Simulation summary

With PBEsol, we obtain for Hf2TaVCr8 (space group P-4m2) (remark: without LO-TO splitting) a highest-frequency Γ mode without LO–TO splitting of 410 cm⁻¹.

With vdW-DF3-opt1, we obtain for ordered SrRhGe0.5Si0.5 (space group P4mm, #99) (remark: doubtful: it relaxed to a cell whose proportions differ from the given one's by over 8%) a density of states N(E) averaged over approximately EF ± 0.2 eV of 0.557 states/eV per atom.

With r2SCAN, we obtain for Sc4AsTeSe3 (space group P-1, #2) (P-1 site ordering, fraction of unlike pairs = 44%) a density of 4.853 g cm⁻³, a ⟨dNN⟩ of 2.674 Å, an a of 6.736 Å, a cell length b of 6.788 Å and a c lattice constant of 10.28 Å.

With PBEsol, we obtain for ordered PdTe0.5Se0.5S (space group P1, #1) (P1 site ordering, fraction of unlike pairs = 44%) a total energy with respect to the P21-ordered phase of -7.314 meV atom⁻¹.

Calculations on ordered In0.125Ga0.875Se0.875S0.125 (space group P3m1, #156) with rev-vdW-DF2 yield an enthalpy of formation of -0.56 eV/atom.

Calculations on Ni3Pt2CoSi6 (space group P4mm, #99) (under uniaxial strain of -1% in the [110] direction) with r2SCAN yield a density of states N(E) averaged over approximately EF ± 0.4 eV of 0.250 states/eV per atom, an E_strain of 1.170 meV atom⁻¹ and an applied uniaxial stress (σ > 0 for tension) of -2.939 GPa.

Calculations on Fe8Rh3Pd2Ni3 (space group Amm2) with PBEsol yield a calculated electronic band gap of 0.00 eV.

With PBEsol, we obtain for MoTi2ZrN4 (space group R3m, #160) (-0.5% isotropic strain within the (0001) plane) an E_strain of 0.773 meV atom⁻¹ and a mean biaxial stress (tension positive) of -2.200 GPa.

With r2SCAN, we obtain for Hf3Y4Si3O18 (space group Cm, #8) an orientationally averaged effective hole mass (harmonic average) of 1.674 mₑ.

Calculations on Zn3Hg2STe4 (space group R3m) with r2SCAN yield an enthalpy of formation of -0.39 eV/atom.

With HSE06, we obtain for ZnGeO3 ilmenite (strained +1.5% in shear between [0001] and [1-100]) an average electron effective mass of 0.27 mₑ.

With BEEF-vdW, we obtain for SnIn2Au6 (space group C2/m, #12) a cell volume per atom of 21.2 Å^3/atom.

Calculations on MoPt3Se6Te2 (space group Pmm2, #25) with r2SCAN+D3(BJ) yield a cell volume per atom of 22.0 Å^3/atom.

With HSE06+D3, we obtain for C10H12As2O4 (space group P-1, #2) a density of 1.829 g cm⁻³, a ⟨dNN⟩ of 1.234 Å, an a of 5.745 Å, a cell length b of 6.719 Å, a c lattice constant of 8.584 Å and an average As-site bond length (2 nearest neighbors) of 1.513 Å.

Calculations on GaBNP (space group C2/m) with rev-vdW-DF2 yield an enthalpy of formation of -0.32 eV/atom.

Calculations on SnCuNi3Ca2Si (space group P3m1, #156) with r2SCAN yield an elastic stiffness coefficient c33 of 98.43 GPa, an elastic stiffness coefficient c44 of 19.19 GPa, an isotropic Poisson ratio (VRH) of 0.283, a speed of sound (longitudinal, polycrystalline) of 4.833 km s⁻¹, an isotropic aggregate VS of 2.659 km s⁻¹ and a θD from elastic constants of 333.2 K.

With r2SCAN, we obtain for Bi2Ni8P (space group Immm, #71) an enthalpy of formation of -0.01 eV/atom.

With MS2, we obtain for LaRbO2 (space group R-3m, #166) a calculated direct gap Eg,dir of 3.659 eV.

With PBEsol, we obtain for MgCdTe2 (space group R3m) an enthalpy of formation of -0.60 eV/atom.

With HSE06, we obtain for Ag2ZnAlTe4 (space group Fmm2) a density of states N(E) averaged over approximately EF ± 0.4 eV of 0.386 states/eV per atom.

Calculations on WYAs3 (space group P21/m, #11) (-1.5% isotropic strain within the (001) plane) with MVS yield a median photon energy of the optical transitions of 1.420 eV.

Calculations on Fe2Y4Cd3 (space group P2/m, #10) (magnetic moments reversed on every other (010) plane) with r2SCAN yield a total magnetic moment per atom of 0.00 Bohr magnetons per atom.

With MACE-MPA-0 (machine-learned potential), we obtain for ordered Ta0.5Nb0.5Au4 (space group P4/m, #83) a softest optical mode frequency at q = 0 (negative if unstable) of 54.31 cm⁻¹.

Calculations on Y3SiN (space group Cmcm, #63) with BLYP yield a density of states N(E) averaged over approximately EF ± 0.2 eV of 0.919 states/eV per atom.